DFT results

[r2SCAN-L] trigonal Zr2HfSiC4 in P3m1, No. 156: E_f = -0.30 eV/atom
[DFT (PBEsol)] tetragonal Ni7Fe2Mn5 in P4/mmm, No. 123, biaxial ε_∥ = +2.4%, (001) plane: a-axis lattice constant = 2.994 Å, length of lattice vector c = 18.53 Å, ρ = 7.974 g cm⁻³, mean nearest-neighbor separation = 2.486 Å, min. Fe–1NN distance = 2.406 Å, longest Fe bond length in the first coordination shell = 2.994 Å
[DFT (r2SCAN)] tetragonal FeNaP in P4/nmm, No. 129, under an applied pressure of 4.5 GPa: a-axis lattice constant = 3.727 Å, length of lattice vector c = 6.373 Å, ρ = 4.119 g cm⁻³, mean nearest-neighbor separation = 2.414 Å, min. Na–1NN distance = 2.870 Å, longest Na bond length in the first coordination shell = 3.727 Å
[rev-vdW-DF2] NbCr2Se5S in Cm, +1% uniaxial strain along [010], other dimensions held: calculated band gap = 0.00 eV
[DFT (r2SCAN)] tetragonal Ni2RhIrMo4 in P4/mmm, No. 123: ρ = 11.97 g cm⁻³, mean nearest-neighbor separation = 2.650 Å, a-axis lattice constant = 3.748 Å, length of lattice vector c = 7.866 Å, average distance from the Ni site to its 12 nearest neighbors = 2.694 Å
[LAK] delafossite CuAlO2 in R-3m, +1% uniaxial strain along [0001]: calculated minimum direct band gap = 3.055 eV
[DFT-LDA] monoclinic HgMgS2 in C2/c, No. 15: average volume per atom = 19.6 Å³/atom
[hybrid DFT (HSE06)] monoclinic PtHfSr2O6 in C2/m, No. 12, under an applied pressure of 10 GPa: conduction-band effective mass = 0.46 m₀
[DFT (r2SCAN)] rhombohedral CrMn2SiS6 in R3, No. 146, lattice parameters set to Mn2CrGeS6 values: mean nearest-neighbor separation = 2.383 Å, average distance from the Si site to its 6 nearest neighbors = 2.357 Å
[r2SCAN+rVV10] orthorhombic F in Fmmm, No. 69, under an applied pressure of 2 GPa (remark: doubtful): harmonic mean of the directional hole effective masses = 3.107 m₀
[PET-OMAD-S (machine-learned potential)] monoclinic In2Se3S2 in Cm, No. 8 (remark: without LO-TO splitting): top zone-centre optical mode = 311 1/cm
[DFT (PBEsol)] rhombohedral Al3GaMg2O8 in R3m, No. 160, biaxial ε_∥ = -1.2%, (10-10) plane: conduction-band effective mass = 0.35 m₀